Crystal & Case & Theory & Remark & Energy to press the molecule through the layer, relative to the gas [eV] \\
\hline
SiH$_4$ adsorbed on Br-precovered (7.9 nm⁻²) Si-terminated TaSi$_2$(10$\bar{1}$2) & cell cross-section 1.53 nm^2 & RPBE//rev-vdW-DF2 & the layer has a lower arrangement that the search missed; may include a further rebuilding of the surface; a rough estimate, and no saddle; the path's top lies elsewhere & 2.28 \\